DFT results

We ran r²SCAN on TaRuIrAl (Pmmm) (on the lattice of TaRuIrCo) and found that its average nearest-neighbour interatomic distance is 2.677 Å and its avg. NN distance at the Al site (12 neighbors) is 2.693 Å.
When Ca4Pd (Pm-3m) is calculated with PET-OMat-S (machine-learned potential) (remark: without LO-TO splitting), the highest Γ-point phonon frequency is 214 1/cm.
When Y2CoPtB (P4/mmm) (+3% biaxial strain in the (110) plane) is calculated with HSE06, the N(E) within ~0.2 eV of EF is 0.450 states/eV per atom, the strain energy is 22.73 meV per atom and the mean biaxial stress (tension positive) is 6.285 GPa.
We ran PBEsol on SnVGe2 (Pmc21) and found that its mass density is 6.585 g/cm³, its average nearest-neighbour interatomic distance is 2.534 Å, its lattice parameter a is 2.810 Å, its unit cell dimension b is 8.751 Å, its cell parameter along the c axis is 6.459 Å and its avg. NN distance at the V site (4 neighbors) is 2.493 Å.
We ran PBEsol on Ca2Mn4PbGe3 (Amm2) and found that its bulk modulus is 85 GPa.
We ran r²SCAN on Ti2NiAg (Fm-3m) and found that its calculated bandgap energy is 0.00 eV.
When Ba2BeN2 (I4/mmm) (+0.75% uniaxial strain along [100]) is calculated with PBEsol (remark: without LO-TO splitting), the highest Γ-point phonon frequency is 1177 1/cm.
When PdAu2Sn4 (R-3m) is calculated with r²SCAN, the lattice parameter a is 4.435 Å, the cell parameter along the c axis is 28.35 Å, the mass density is 10.06 g/cm³, the average nearest-neighbour interatomic distance is 2.768 Å, the shortest Pd–X distance (X in the first shell) is 2.759 Å and the longest Pd bond length in the first coordination shell is 2.810 Å.
When ZnBeSe2 (I-42d) is calculated with PBEsol+D3, the volume per atom is 19.0 Å3/atom.
When InCu2SiS4 (I-42m) is calculated with LDA, the calculated bandgap energy is 0.00 eV.
When BaCa2I6 (R-3m) is calculated with r²SCAN (remark: doubtful: it includes the strain energy of another functional's geometry), the E_f is -2.05 eV/atom.
When ZrMo2Se8 (C2/m) is calculated with r2SCAN+D3(BJ), the mass density is 5.430 g/cm³, the average nearest-neighbour interatomic distance is 2.439 Å, the lattice parameter a is 11.03 Å, the unit cell dimension b is 7.653 Å, the cell parameter along the c axis is 6.751 Å and the angle β between the conventional lattice vectors a and c is 100.9 °.